Formula & Symmetry & System & Theory & Remark & Result \\
\hline
ZrTeS4 & - & Se substituting for S (next to 2 Te and 1 Zr) in a sheet, 1 in 48 & HSE12s & doubtful: the cells may differ in a second way, such as a distortion that only some of them made, so their differences needn't come from the stated change & computed maximum bandgap in the neighbourhood of the Fermi energy 1.879 eV; computed highest occupied to lowest unoccupied eigenvalue gap 1.879 eV \\
Ca$_{4}$Sr$_{3}$ & I4/mmm & - & WC & without LO-TO splitting & highest-frequency Γ mode without LO–TO splitting 158 cm^-1 \\
C$_{2}$In$_{2}$VZr$_{3}$ & P3m1 & - & HISS & doubtful: a missing or small moment may come from starting with too little spin, or none & near-Fermi-level density of states (DOS, window half-width ≈ 0.4 eV) 0.287 states/eV per atom \\
N$_{5}$Nb$_{3}$TaV & P3m1 & $\mathrm{Va_{Nb}}$ (q = 0) center (site 1 of 3), supercell size: 40 atoms & r2SCAN+D3(BJ) & - & near-Fermi-level density of states (DOS, window half-width ≈ 0.4 eV) 0.215 states/eV per atom \\